DFT results

Formula & Symmetry & System & Functional & Remark & Result \\
\hline
ordered Ge0.25Si0.75 & P-4m2 & Sc substitutional on Ge, an ordered alloy & HSE06 & a charge may not be stable; this method missed its lab check on levels & emission FWHM at 300 K for electron capture in charge state 0 0.24 eV \\
a-Si3N4 with mixed NH2/NH termination (restructured, 3.4 NH2 groups/nm² exchanged for F) & - & 1.16 nm² cell & r2SCAN+rVV10 & one patch of a glass that a learned potential made & vacuum level shift relative to the unmodified surface, referenced to the electrostatic potential deep in the slab 1.34 eV \\